gaseous BCl3(NHMe2) (name: trichloro(dimethylamine)boron) was studied in ωB97X-D3(BJ), where its energy of zero-point vibrations equals 2.885 eV. Within transition-state theory on RPBE with PBEsol's prefactor, an isolated Ru adatom at the A-type step (square microfacet) of Ru(0001), with every third edge site occupied by Zn (remark: the same calculation in r2SCAN+rVV10 missed its lab check on barriers; the adatom is metastable, as it's lower once it enters or rearranges the surface; the added element's arrangement is assumed; the prefactor is assumed, and may be tenfold off) is found to have an exchange rate per path for step descent at 25 °C of 15000 s⁻¹, an exchange rate per path for step descent at 100 °C of 720000 s⁻¹, an exchange rate per path for step descent at 250 °C of 5.8e+07 s⁻¹ and an exchange rate per path for step descent at 400 °C of 6.7e+08 s⁻¹. gaseous AuCl(C2H4) (name: chloro(ethylene)gold) was studied in ωB97M-V//ωB97X-D3(BJ), where its weight of C-centered 2p orbitals in the relaxed anion's excess-electron orbital equals 74 %, its weight of Au-centered 6s orbitals in the relaxed anion's excess-electron orbital equals 16 % and its root-mean-square (RMS) radius of the orbital occupied by the extra electron in the geometry-optimized anion equals 2.0 Å. A P atom (bonded to 2 Ru and 2 Al of the surface) of reacted PCl3 (split into P (on Al and Ru) and 3 × Cl (on Al and Ru)) on RuAl(110) (clean surface) (at a coverage of 1.00/nm²) was studied in PBEsol ΔSCF on r²SCAN+rVV10 geometries (remark: not checked against measurements; other products may be lower), where its shift in P 2p3/2 core ionisation energy (binding energy plus adsorbate-free surface work function) relative to phosphorus attached to 3 Cl in PCl3 gas equals -6.21 eV. wurtzite GaN with Zn on 6.25% of the cation sites and Mo on 2.08% of the cation sites (stress-free, one quasi-random Ga44Zn3MoN48 cell) was studied in HSE06 hybrid DFT (remark: not checked against measurements), where its lattice parameter a equals 3.197 Å and its lattice parameter c equals 5.189 Å. An In atom (bonded to 6 O; 3.93 Å from the defect) at interstitial H (charge -1; as H on metal; nearest metals In at 1.9 Å, In at 1.9 Å, In at 2.1 Å, In at 3.0 Å and In at 3.2 Å) in amorphous ternary oxide containing indium and zinc in a mole ratio of 5 to 1 was studied in HSE06 on r²SCAN geometries (remark: such values missed their lab check, which had only other elements; a learned potential made the glass; usually not the lowest form at this charge), where its indium-115 quadrupolar coupling C_Q equals 213 MHz. The reaction Si-H + NH3 → Si-NH2 + H2 of one molecule with one Si-H bond in hydrogenated amorphous silicon carbonitride (SiCN:H) with 21% H (modelled as Si46N32C26H28) (at one 1.49 Å bond picked as typical, with the attacked Si bonded to 1 H, 1 N and 2 C, and the leaving H to 1 Si) was studied in rev-vdW-DF2 on r²SCAN+rVV10 geometries (remark: barely checked against measurements; the glass is a bond-switching model; this glass's gap and easiest reactions may be those of defects; probably about 0.2 eV too low, to judge by coupled cluster on molecules; the highest of 2 saddles; a higher saddle may lie on the way), where its E(TS) − E(free molecule) − E(empty glass) equals 1.73 eV. Within a collision-limit estimate on ωB97M-V//PBE0-D3(BJ), the gas-phase reaction MoCl4(thf)2 → MoCl3(thf)2 + Cl (thf: tetrahydrofuran) (remark: not checked against measurements) is found to have a log10 of the upper limit to the high-pressure-limit rate constant (s⁻¹) at 200 °C of -12.6, a log10 of the upper limit to the high-pressure-limit rate constant (s⁻¹) at 300 °C of -7.4 and a log10 of the upper limit to the high-pressure-limit rate constant (s⁻¹) at 400 °C of -3.7. The reaction O-H* + HfCpCl3 → O-Hf(C5H5)Cl2* + HCl (HfCpCl3 = trichloro(cyclopentadienyl)hafnium) on a-Al2O3 slab with 7.2 surface OH per nm² (supercell area of 1.11 nm²) was studied in HSE06-D3(BJ)//r²SCAN+rVV10 (remark: r2SCAN+rVV10 missed its lab check on barriers; a higher saddle may lie on the way; a lower path may exist; includes a surface proton's move; one patch of a glass that a learned potential made; other bonds change too; the slab has a lower form), where its activation energy Ea referenced to the adsorbed state equals 1.02 eV. Within r2SCAN meta-GGA, an O atom (bonded to 3 Zn; 3.04 Å from the defect) at an O vacancy (charge +2; the missing O was bonded to 2 Ga and 2 Zn; nearest metals Zn at 2.4 Å, Ga at 2.4 Å, Zn at 2.5 Å, Ga at 3.0 Å and Zn at 3.1 Å) in amorphous In-Ga-Zn-O (In:Ga:Zn = 1:3:6) (remark: not checked against measurements; a learned potential made the glass; without the cell's charged background, about 0.2 eV higher per unit of positive charge; with the core hole its sign may differ) is found to have an initial-state contribution to the O 1s binding energy shift from the average over O atoms in the defect-free film of -0.78 eV and a defect-induced initial-state shift in the O 1s binding energy of the same atom of 0.08 eV. Within HSE06 on r²SCAN geometries, an O atom (bonded to 2 In and 2 Zn; 3.39 Å from the defect) at an O vacancy (charge 0; the missing O was bonded to 1 In, 1 Ga and 1 Zn; nearest metals Ga at 1.4 Å, Zn at 1.8 Å, In at 2.2 Å, Zn at 3.0 Å and In at 3.5 Å) in amorphous InGaZnO4 of low density (5.24 g/cm³) (remark: such values missed their lab check; a learned potential made the glass; the sign means little, as η is near 1) is found to have a ¹⁷O quadrupole coupling C_Q (eQV_zz/h) of -3.44 MHz. Within ωB97X-D3(BJ), gaseous BH2I is found to have a magnitude of the dipole moment of 0.52 D. Within HSE06 ΔSCF on r²SCAN+rVV10 geometries, a C atom (bonded to 3 H and C) of intact adsorbed acetic acid on HfO2(-111) (monoclinic, clean surface) (at a coverage of 0.76/nm²) (remark: not checked against measurements; at best metastable, as a reacted form is lower) is found to have a C 1s core-level shift with respect to C bound to 3 H and another C in gaseous AcOH of -1.50 eV. Within r²SCAN+rVV10, tetrakis(dimethylamido)hafnium adsorbed on a full inhibitor layer of acetic acid (bound by AcOH + OH* → C2H3O2* + H2O; 4.1 per nm²) on native oxide of molybdenum, modeled as amorphous MoO3 with 4.1 OH per nm² (supercell area of 1.46 nm²) (remark: not checked against measurements; a structure isn't fully relaxed; includes a rearrangement of the surface; one patch of a glass that a learned potential made; the reference layer relaxed to a lower form) is found to have an adsorption energy for molecular (undissociated) adsorption, negative if favorable of -1.67 eV. Interstitial H at the 1/2⟨110⟩ edge dislocation in Rh (Fm-3m) (Burgers vector 1/2⟨110⟩, line along ⟨112⟩, glide plane (111), one defect per 9.3 Å of line) was studied in DFT (PBEsol), where its shortest interatomic distance to H in the bulk crystal equals 1.93 Å and its Löwdin charge of H in the bulk equals -0.11 e. Within TASK on r²SCAN geometries, heavily indium-doped 3C-SiC (F-43m, doping concentration 3.0×10²¹ cm⁻³, 6.25% Si-site substitution) (neutral dopants arranged periodically, fixed undoped r2SCAN cell, without spin-orbit interaction) (remark: the same calculation in HSE06 missed its lab check) is found to have a calculated ΔEg on doping (host-like band edges) of -0.036 eV.